First-principles data

tetragonal Co3CuNi12 in P4/mmm by r2SCAN with spin–orbit coupling → magneto-crystalline anisotropy energy density K_MCA 0.56 MJ/m³, magneto-crystalline anisotropy energy E_MCA 0.040 meV per magnetic atom, magnetic anisotropy field HK 1.5 T, magnetic hardness parameter κ 0.86, theoretical limit of the magnetic energy product (BH)_max 189 kJ/m³
Ni4Pd5 in I4/mmm by r2SCAN with spin–orbit coupling → magneto-crystalline anisotropy energy density K_MCA 0.46 MJ/m³, magneto-crystalline anisotropy energy E_MCA 0.085 meV per magnetic atom, magnetic anisotropy field HK 2.3 T, magnetic hardness parameter κ 1.51, theoretical limit of the magnetic energy product (BH)_max 50 kJ/m³